{"compound": "trigonal Ta3Cr8In", "space_group": "P3m1", "method": "r2SCAN", "mean Bader basin volume (Ta) [Å³]": 15.5, "mean Bader basin volume (Cr) [Å³]": 12.7, "mean Bader basin volume (In) [Å³]": 16.8}
{"compound": "orthorhombic Ba5PtAs2O", "space_group": "Cmc21", "method": "r²SCAN+rVV10", "field gradient Vzz (O) [×10²¹ V/m²]": 1.61, "field gradient's asymmetry (O)": 0.83, "quadrupole coupling size (O) [MHz]": 0.999, "highest NQR line (O) [MHz]": 0.272}
{"compound": "tetragonal Cs3Pb2I5Br2", "space_group": "I4/mmm", "method": "r²SCAN+rVV10", "electrons per atom (filled shells, Cs 5p)": 6.0, "band centre from the valence band top (filled shells, Cs 5p) [eV]": -8.14, "electrons per atom (filled shells, Pb 6s)": 2.0, "band centre from the valence band top (filled shells, Pb 6s) [eV]": -7.09, "electrons per atom (filled shells, Pb 6p)": 1.6, "electrons per atom (filled shells, I 5p)": 5.5}
{"compound": "monoclinic Na4ICl3", "space_group": "P2/c", "method": "r²SCAN+rVV10", "formation energy [eV per atom]": -1.95}